First-principles data

hybrid DFT (HSE06) predicts that BiAlO<sub>3</sub> (space group Pnma, #62) has a calculated E<sub>g</sub>^dir of 3.71 eV, a volumetric mass density of 8.77 g/cm3 and an E<sub>hull</sub> (compound itself excluded from the hull) of 96 meV per atom. Experiment gives BiAlO3 (perovskite, R3c) a density of 8.201 g/cm³ (from unit-cell volume).
DFT (r2SCAN) predicts that TiCuSi (210) (space group Pnma, #62) has a surface formation energy of 1.8 J m⁻².
DFT (r2SCAN) gives Zr<sub>3</sub>Re<sub>5</sub>Os (11-20) (space group R-3, #148) a work function Φ of 3.9 eV.
a learned potential, on a structure that the potential relaxed and DFT didn't gives OsC<sub>2</sub>O<sub>2</sub>I<sub>2</sub> (space group P2<sub>1</sub>/c, #14) a volume after relaxation with a machine-learning interatomic potential instead of DFT of 23.59 Å³/atom, a ΔE<sub>f</sub> with both energy and relaxation from an ML potential instead of DFT of -0.602 eV atom⁻¹ and an energy relative to competing phases from a machine-learning potential, on a geometry optimized with the potential but not with DFT of 31 meV per atom.